Calculated properties

According to r2SCAN+rVV10, an S atom (bonded to 3 Rh of the surface) of reacted H2S (split into S (on Rh) and 2 × H (on Rh)) on Rh(111) (clean surface) (coverage = 1.01/nm2) (remark: other products may be lower) has a shortest S(adsorbate)–Rh(surface) bond length of 2.22 Å, a maximum S–Rh bond distance to the substrate of 2.24 Å and a vertical distance above the highest heavy atom of the adsorbate-free surface of 1.7 Å.